According to r2SCAN+rVV10, HfHg (P4/mmm) has an E_f of -0.13 eV atom⁻¹. According to r2SCAN, ZrCuAu (I4mm) has an E_f of -0.38 eV atom⁻¹. According to r2SCAN+rVV10, PbSn₂O₆ (P4₂/mnm) has an E_f of -1.64 eV atom⁻¹. According to r2SCAN, ZrPSe (P4/nmm) has an E_f of -1.31 eV atom⁻¹. At the r2SCAN level, Hf2Si (I4/mcm) shows an E_f of -0.79 eV atom⁻¹. In experiments on it, the formation enthalpy is -190 kJ/mol (298 K). According to r2SCAN+rVV10, Ga₄SbAs₃ (I-42m) has an E_f of -0.36 eV atom⁻¹. According to r2SCAN+rVV10, dolomite-type barium titanium borate (R-3) has an E_f of -3.10 eV atom⁻¹. At the r2SCAN level, AcPd₂Al (Cmcm) shows an E_f of -0.72 eV atom⁻¹. According to r2SCAN, BaAcAl₆ (Amm2) has an E_f of -0.34 eV atom⁻¹. According to r2SCAN+rVV10, CsTlO (C2/m) has an E_f of -1.13 eV atom⁻¹. According to r2SCAN, Li₂PO₂N (Aem2) has an E_f of -2.04 eV atom⁻¹. At the r2SCAN level, La₃Pt₃In₃H₂ (P-62m) shows an E_f of -0.94 eV atom⁻¹. At the r2SCAN level, TmRhSi₃ (Cmmm) shows an E_f of -0.76 eV atom⁻¹. At the PBE level, ZrNiCuAs₂ (P3m1) shows an E_f of -0.54 eV atom⁻¹. At the r2SCAN level, orthorhombic lanthanum indate (Pnma) shows an E_f of -2.80 eV atom⁻¹. At the r2SCAN level, Zr₃Mo₂Al₃B (P6₃/mcm) shows an E_f of -0.49 eV atom⁻¹.